compound; space group; system; method; remark; WF [eV]
CoPdNi₂ (110) surface; No. 123; 3.6 Å slab; DFT-HSE06; doubtful: the run may have ended in a false, metastable or unconverged electronic or spin state; 4.51